When potassium-site strontium in K2AgCuTe2 (potassium silver copper telluride) (P-6m2) (site fraction 1/8) is calculated with r2SCAN meta-GGA, the unit cell dimension a is 4.670 angstrom, the c-axis lattice parameter is 9.555 angstrom, the average nearest-neighbor distance at the 12-coordinate dopant site is 3.532 angstrom and the atomic volume change ΔΩ/Ω_0 is -1.179 %.
When W substituting for Mo in MoReSn2S8 (P-6m2) (1 in 4) is calculated with r2SCAN+D3(BJ) (remark: doubtful: the cells may differ in a second way, such as a distortion that only some of them made, so their differences needn't come from the stated change), the N(E) within ~0.4 eV of E_F is 0.192 states/eV per atom.
When CaLa2P (calcium lanthanum phosphide) (R-3m) is calculated with GGA-PBEsol, the formation energy per atom is -0.71 eV atom⁻¹.
When potassium-site rubidium in KBe2BO3F2 (R32) (site fraction 1/4) is calculated with r2SCAN meta-GGA, the energy of substitution is 0.00 eV.
We ran GGA-PBEsol on cobalt-site copper (site 2 of 2) in Co-Ni-Al compound Co3NiAl4 (P4/mmm) (site fraction 1/12) and found that its unit cell dimension a is 2.821 angstrom, its c-axis lattice parameter is 11.54 angstrom, its average nearest-neighbor distance at the 8-coordinate dopant site is 2.490 angstrom and its atomic volume change ΔΩ/Ω_0 is 0.802 %.
We ran DFT-LDA on neutral interstitial nitrogen in VW3CN3 (P3m1) (32-site supercell, all Δμ = 0 relative to the elemental phases) (remark: doubtful: it includes the strain energy of another functional's geometry) and found that its defect formation enthalpy ΔH_f is 2.22 eV.
When the (010) surface of Ti6VRh5 (Cmmm) (12.9 Å film) is calculated with HSE06 hybrid DFT, the computed E_g is 0.00 eV.
We ran r2SCAN meta-GGA on Al substituting for Zn (site 1 of 4) in Hg3Zn4Te7 (Cm) (1 in 12) (remark: doubtful) and found that its energy of substitution is 0.88 eV.
We ran GGA-PBEsol on a (010) slab of SiC (Cm) (5.9 Å thick film) and found that its electron affinity (EA) is 4.64 eV. Experiment gives SiC (6H, P63mc) an electron affinity of 3.8 eV.
We ran HSE06 hybrid DFT on zinc-site gold in wurtzite ZnTe (site fraction 1/18) (remark: doubtful: it includes the strain energy of another functional's geometry) and found that its energy of substitution is 1.89 eV.
We ran GGA-PBEsol on nitrogen-site fluorine (site 1 of 3) in Hf6VCN6 (I4/mmm) (8.33% F doping) and found that its N(E) within ~0.4 eV of E_F is 0.395 states/eV per atom.
When titanium-site molybdenum (8-fold site) in Ti-Rh compound Ti5Rh3 (P63/mcm) (site fraction 1/20) is calculated with r2SCAN meta-GGA, the energy of substitution is 0.68 eV.
When the Sc-Ru-Co compound Sc4RuCo (I422) is calculated with AM05, the N(E) within ~0.4 eV of E_F is 1.042 states/eV per atom.
When BaSrAg2Zn2 (P-3m1) is calculated with GGA-PBEsol, the N(E) within ~0.4 eV of E_F is 0.650 states/eV per atom.
When a (110) slab of Ti-Nb-Mo compound TiNb2Mo3 (Amm2) (7.8 Å thick film) is calculated with HSE06 hybrid DFT, the N(E) within ~0.2 eV of E_F is 0.873 states/eV per atom.
We ran optB88-vdW on Ga4AlBAs4Sb2 (Cm) (remark: doubtful: it includes the strain energy of another functional's geometry) and found that its formation energy per atom is -0.17 eV atom⁻¹.
We ran optB88-vdW on a (10-10) slab of Sc-Rh-Ga compound Sc2RhGa3 (P63/mmc) (4.5 Å thick film) and found that its N(E) within ~0.2 eV of E_F is 0.937 states/eV per atom.
When a two-dimensional structure of Sc2Sb2Se3Te3 (Cm) (1L) is calculated with DFT-LDA (remark: doubtful), the electron affinity (EA) is 4.31 eV.
We ran GGA-PBEsol on a (010) slab of Ca-Pt-Au compound Ca2PtAu (Amm2) (7.8 Å thick film) and found that its N(E) within ~0.2 eV of E_F is 0.426 states/eV per atom.
We ran HSE06 hybrid DFT on a (11-20) slab of Sc-Pt-Al compound ScPt4Al3 (R-3m) (8.6 Å thick film) and found that its workfunction is 4.74 eV.
We ran r2SCAN meta-GGA on the Sc-Ti-Ru compound ScTi2Ru3 (P4/mmm) and found that its N(E) within ~0.4 eV of E_F is 0.393 states/eV per atom.
When Ca2MgV2O8 (R-3m) is calculated with GGA-PBEsol, the median optical transition energy is 6.874 eV.
When a (101) slab of La-Pd-Sn compound LaPd4Sn2 (I4/mcm) (14.6 Å thick film) is calculated with HSE06 hybrid DFT (remark: doubtful: it includes the strain energy of another functional's geometry), the surface energy per unit area is 1.18 J m⁻².
We ran r2SCAN meta-GGA on a neutral vacant platinum site in Sc-Pt-Pd compound ScPtPd6 (P4/mmm) (32-site supercell, all Δμ = 0 relative to the elemental phases) and found that its defect formation enthalpy ΔH_f is 1.32 eV.